Computed values

Calculations on As1 Li1 Ni2 P1 in Cmcm, No. 63 with SOGGA11 yield a ΔEf of -0.58 eV atom⁻¹.
Calculations on Ca1 Co2 Pb2 Sc1 in P-3m1, No. 164 with PET-OMat-S (machine-learned potential) yield a bulk modulus B0 of 60 GPa.
With HSE06 hybrid DFT, we obtain for S2 Se2 Ti1 W1 in R3m, No. 160 (in the WSnS2Se2 lattice) a calculated band gap of 0.00 eV.
Calculations on Cs1 P1 Zn1 in P-6m2, No. 187 with HSE06 hybrid DFT yield a θD^el of 252.8 K.
Calculations on Ni2Cu2Al in I4/mmm (-1% biaxial strain in the (001) plane) with PET-OMat-S (machine-learned potential) yield an E(ε) − E(0) of 0.071 meV atom⁻¹ and a mean biaxial stress (tension positive) of 0.111 GPa.
Calculations on Al5 As1 P4 in I-4m2, No. 119 (under uniaxial strain of -1.2% in the [100] direction) with MS-B86bl yield an E(ε) − E(0) of 1.274 meV atom⁻¹ and a longitudinal stress in uniaxial tension (+) or compression (−) of -1.583 GPa.
With AM05, we obtain for Sc6O in P-31m (-4.5% uniaxial strain along [0001]) a DOS within ~0.2 eV of EF of 1.353 states/eV per atom, an E(ε) − E(0) of 15.72 meV atom⁻¹ and a longitudinal stress in uniaxial tension (+) or compression (−) of -5.635 GPa.
With DFT-LDA, we obtain for Sc2 Te3 in R-3c, No. 167 a ΔEf of -1.22 eV atom⁻¹.
Calculations on B7 N1 P6 in I-4m2, No. 119 with HSE06 hybrid DFT yield a ΔEf of -0.39 eV atom⁻¹.
Calculations on Ag1 F5 Fr1 in C2/m, No. 12 (-1% isotropic strain within the (010) plane) with r2SCAN meta-GGA (remark: without LO-TO splitting) yield a highest Γ-point phonon frequency of 605 cm-1.
Calculations on GaGe2Sb in I-42d (at 6 GPa) with r2SCAN meta-GGA yield a cell parameter a of 5.752 Å, a lattice constant c of 11.56 Å, a density of 5.848 g/cm^3, a mean NN distance of 2.448 Å, a shortest Sb nearest-neighbour distance of 2.600 Å and a d_max from Sb to its first coordination shell of 2.600 Å.
With DFT-LDA, we obtain for RbTaSI2Cl2 in C2 (remark: doubtful: the cell and its end members may not have kept one structure) a mixing enthalpy with respect to C2 RbTaSCl4 and C2 RbTaSI4 of 14.01 meV atom⁻¹.
Calculations on Ni1 V1 in P4/mmm, No. 123 with DFT (PBEsol) yield a cell volume per atom of 11.4 Å3/atom.
Calculations on As1 Ca1 N1 Zn1 in P4/nmm, No. 129 with DFT (PBEsol) yield a cell volume per atom of 16.9 Å3/atom.
Calculations on AuAlS2 in I4/mcm (on the lattice of InAlS2) with DFT (PBEsol) yield a DOS within ~0.2 eV of EF of 0.223 states/eV per atom.
Calculations on Ge1 Mg1 Rb2 Te4 in I-42m, No. 121 ((100) biaxial strain, ε∥ = +1.6%, ε⊥ = 0) with DFT (PBEsol) (remark: doubtful) yield an average ε∞ of 6.801 and a long-wavelength refractive index n∞ averaged over polarisation directions of 2.608.
With r2SCAN meta-GGA, we obtain for MgHg3RhNi in C2/m (at 12 GPa) a cell parameter a of 5.692 Å, a lattice parameter b of 8.842 Å, a lattice constant c of 5.053 Å, a density of 12.08 g/cm^3, a mean NN distance of 2.561 Å and a shortest Ni nearest-neighbour distance of 2.527 Å.
Calculations on Au1 In1 Pd1 in C2/m, No. 12 with SG4 yield a ΔEf of -0.37 eV atom⁻¹.
With r2SCAN+rVV10, we obtain for Nb1 Ni2 Si2 in I4/mmm, No. 139 a ΔEf of -0.61 eV atom⁻¹.
With r2SCAN meta-GGA, we obtain for Ga4 In1 P2 Sb3 in Imm2, No. 44 a ΔEf of -0.28 eV atom⁻¹.
Calculations on As1 Ge5 W3 in C2, No. 5 with DFT (PBEsol) yield a θD^el of 356.9 K.
With HSE06 hybrid DFT, we obtain for Hf2VSe4Te2 in P3m1 a magnetic moment of 0.14 Bohr magnetons per atom.
Calculations on As2 Ga3 In2 P3 in R3m, No. 160 with r2SCAN meta-GGA yield a ΔEf of -0.41 eV atom⁻¹.
With PET-OMat-S (machine-learned potential), we obtain for Na1 Rh1 Se2 in R3m, No. 160 an elastic modulus C44 of 12.81 GPa, a Hill-averaged Poisson ratio of 0.335, a longitudinal wave velocity of the polycrystalline aggregate of 3.950 km s⁻¹, a transverse acoustic velocity vT in polycrystalline form of 1.970 km s⁻¹ and a θD^el of 238.1 K.